Calculated properties

the InZr4GeN2(11-20) surface (P-6m2, hexagonal) (thickness t = 4.9 Å) was studied in hybrid DFT (HSE06), where its DOS near E_F (about ±0.2 eV) equals 0.538 states/eV per atom.

Within hybrid DFT (HSE06), a film, in (110) orientation, of ZnTa8 (about 14 Å thick, with titanium in place of the outermost tantalum) is found to have a DOS near E_F (about ±0.2 eV) of 0.554 states/eV per atom, a spin polarization ratio near the Fermi energy of -0.34 % and a largest local magnetic moment (spin contribution) of 1.404 μ_B.

Within DFT (r2SCAN), the MoGeSi(110) surface (P4/mmm, tetragonal) (thickness t = 4.6 Å) is found to have a DOS near E_F (about ±0.2 eV) of 0.682 states/eV per atom.

Within hybrid DFT (HSE06), AgAu4 (C2/m, monoclinic) is found to have a DOS near E_F (about ±0.2 eV) of 0.229 states/eV per atom.

Within MS-B86bl, a film, in (110) orientation, of InNbZr2 (about 12 Å thick, with lead in place of the outermost indium) is found to have a DOS near E_F (about ±0.2 eV) of 1.149 states/eV per atom.

Within HSE03, the (10-10) surface of PdAgSn2 (P-3m1) (10.8 Å film) is found to have a DOS near E_F (about ±0.2 eV) of 0.491 states/eV per atom.

Within hybrid DFT (HSE06), the WTiP2(10-10) surface (P-3m1, trigonal) (thickness t = 11.0 Å) is found to have a DOS near E_F (about ±0.2 eV) of 0.541 states/eV per atom.

Within r²SCAN+SOC, the WB4(10-10) surface (P63/mmc, hexagonal) (thickness t = 5.1 Å) is found to have a DOS near E_F (about ±0.2 eV) of 0.278 states/eV per atom.

Within hybrid DFT (HSE06), the Al5CuIr4(110) surface (P4/mmm, tetragonal) (thickness t = 8.4 Å) is found to have a DOS near E_F (about ±0.2 eV) of 0.294 states/eV per atom.

the Ag2Pd5Sc(100) surface (I4/mmm, tetragonal) (thickness t = 6.0 Å) was studied in hybrid DFT (HSE06) (remark: doubtful), where its DOS near E_F (about ±0.2 eV) equals 0.275 states/eV per atom.

A (100) slab of rammelsbergite (NiAs2) (thickness t = 4.7 Å) was studied in DFT (LDA), where its DOS near E_F (about ±0.2 eV) equals 0.670 states/eV per atom.

Within MGGAC, the NiSc2Mg(110) surface (P4/mmm, tetragonal) (thickness t = 9.0 Å) is found to have a DOS near E_F (about ±0.2 eV) of 0.815 states/eV per atom.